Calculated properties

| Formula | Space group | Case | Theory | Extinction ratio of the wire-grid polariser at a wavelength of 193 nm [dB] | Wire-grid transmittance T at λ = 193 nm [%] |
|---|---|---|---|---|---|
| Re2AgB3 | No. 164 | gap: HSE06, wavelength: 193, period: 100, width: 30, height: 150 | Meep, on r2SCAN+rVV10 | 24.5 | 30 |